Computed values

gaseous BiPh2⁻ (singlet, anion of: diphenylbismuth) was studied in ωB97X-D3(BJ), where its Hirshfeld charge on the Bi atom equals -0.21 e and its Hirshfeld charge on each phenyl ligand equals -0.40 e. gaseous Bi(SH)3 (name: tris(sulfanyl)bismuth) was studied in ωB97X-D3(BJ), where its Hirshfeld charge on the Bi atom equals 0.43 e and its Hirshfeld charge on each sulfanyl ligand equals -0.15 e.